Th3In [Pm-3m] by DFT-r2SCAN → bulk modulus 66 GPa
orthorhombic Hg1 Lu1 Pb1 [#65] by DFT-r2SCAN → bulk modulus 62 GPa